First-principles data

Compound; Space group; Theory; Result
ZnAl4As4Se; #160; HSE06; theoretical Eg 2.15 eV
KNaMnH6; P4/nmm; AM05; magnetization M 0.33 Bohr magnetons per atom